{"compound": "NaHTe", "space_group": "C2", "method": "r2SCAN meta-GGA", "remark": "doubtful", "me* [m_e]": 0.47}
{"compound": "CdCu2SiSe4", "space_group": "I-42m", "method": "HSE06 hybrid DFT", "remark": "without LO-TO splitting", "maximum zone-center phonon frequency (no LO-TO splitting) [cm-1]": 423}